Task: estimate the HSE06 result for Co on Ti's site in rutile TiO2 [P42/mnm] (charge -1, spin 2, about D2h symmetry, nucleus: O with 3 Ti at 1.94 to 1.99 Å, 4.5 Å from the atom with the most spin, mean of 2 alike) (remark: the ground state is unsure).
Answer: ¹⁷O isotropic hyperfine coupling constant -0.40 MHz, ¹⁷O anisotropic hfi parameter (A∥ − a)/2 -0.22 MHz, Voronoi atomic spin population ρ 0.004 electrons and site-projected net spin of p character (PAW sphere) 0.002 electrons

Task: estimate the r²SCAN on HSE06 geometries result for an O vacancy complexed with a Sr dopant on a Hf site in ordered Hf0.5Zr0.5O2 [Pc, monoclinic] (polar orthorhombic phase, Hf and Zr in alternate (001) planes, charge -1, spin 1/2, on the O site with 2 Hf and 1 Zr at a mean 2.11 Å, about C1 symmetry, nucleus: O with 2 Hf at 2.12 to 2.24 Å and 2 Zr at 2.15 to 2.21 Å, 2.21 Å from the atom with the most spin) (remark: in a test radical the isotropic part was over 25% off the all-electron value).
Answer: ¹⁷O isotropic hyperfine coupling constant -12.7 MHz and ¹⁷O anisotropic hfi parameter (A∥ − a)/2 -1.62 MHz

Q: What does PBEsol on HSE06 geometries give for a Zr dopant on an Al site complexed with a Ga dopant on an Al site in α-Al2O3 (charge 0, spin 1/2, about C1 symmetry, nucleus: O with 3 Al at 1.80 to 1.96 Å and 1 Zr at 2.07 Å, 2.07 Å from the atom with the most spin) (remark: this charge is never the stable one)?
A: The ¹⁷O isotropic hyperfine coupling constant is 1.69 MHz, the ¹⁷O anisotropic hfi parameter (A∥ − a)/2 is -6.39 MHz, the ¹⁷O quadrupole coupling constant is 2.21 MHz and the Voronoi atomic spin population ρ is 0.070 electrons.

Q: What does r²SCAN on HSE06 geometries give for an interstitial H atom complexed with a N dopant on an O site in α-quartz GeO2 [P3121, trigonal] (charge +1, spin 1/2, about C1 symmetry, nucleus: O with 2 Ge at 1.74 to 1.75 Å, 3.16 Å from the atom with the most spin) (remark: in a test radical the isotropic part was over 25% off the all-electron value)?
A: The ¹⁷O isotropic hyperfine coupling constant is -2.09 MHz and the ¹⁷O anisotropic hfi parameter (A∥ − a)/2 is -3.08 MHz.

Q: What does PBEsol on HSE06 geometries give for a Ge dopant on an Y site complexed with a Ge dopant on an Y site in cubic Y2O3 (charge -1, spin 1/2, on the Y site with 6 O at a mean 2.28 Å and the Y site with 6 O at a mean 2.28 Å, about C1 symmetry, nucleus: O with 3 Y at 2.17 to 2.21 Å, 2.75 Å from the atom with the most spin) (remark: this charge is never the stable one)?
A: The ¹⁷O isotropic hyperfine coupling constant is -13.8 MHz, the ¹⁷O anisotropic hfi parameter (A∥ − a)/2 is -4.69 MHz, the ¹⁷O quadrupole coupling constant is 0.91 MHz and the Voronoi atomic spin population ρ is 0.036 electrons.

Q: What does HSE06 give for Mn on Hf's site in HfSiO4 [I41/amd] (charge -1, spin 2, about C2v symmetry, nucleus: O with 1 Si at 1.63 Å, 1 Mn at 2.10 Å and 1 Hf at 2.21 Å, 2.1 Å from the atom with the most spin, mean of 2 alike)?
A: The ¹⁷O isotropic hyperfine coupling constant is -8.09 MHz, the ¹⁷O anisotropic hfi parameter (A∥ − a)/2 is -0.64 MHz, the Voronoi atomic spin population ρ is 0.021 electrons, the spin-up minus spin-down s occupation in the atom's PAW sphere is 0.003 electrons and the site-projected net spin of p character (PAW sphere) is 0.006 electrons.

Q: What does PBEsol on HSE06 geometries give for a S dopant on an O site complexed with a Mg dopant on a Si site in alpha-quartz SiO2 (charge +1, spin 1/2, about C1 symmetry, nucleus: O with 1 Si at 1.59 Å and 1 Mg at 1.86 Å, 2.53 Å from the atom with the most spin) (remark: this charge is never the stable one)?
A: The ¹⁷O isotropic hyperfine coupling constant is -39.6 MHz, the ¹⁷O anisotropic hfi parameter (A∥ − a)/2 is -22.3 MHz, the ¹⁷O quadrupole coupling constant is 2.63 MHz and the Voronoi atomic spin population ρ is 0.145 electrons.

Task: estimate the HSE06 result for a Nb dopant on a Zr site complexed with a Ge dopant on a Zr site in monoclinic ZrO2 [P21/c, monoclinic] (charge 0, spin 1/2, about C1 symmetry, nucleus: O with 3 Zr at 2.09 to 2.17 Å, 2.54 Å from the atom with the most spin) (remark: this charge is never the stable one).
Answer: ¹⁷O isotropic hyperfine coupling constant -37.1 MHz, ¹⁷O anisotropic hfi parameter (A∥ − a)/2 -5.46 MHz, ¹⁷O quadrupole coupling constant -1.17 MHz, EFG asymmetry parameter η 0.10, Voronoi atomic spin population ρ 0.046 electrons and spin-up minus spin-down s occupation in the atom's PAW sphere 0.004 electrons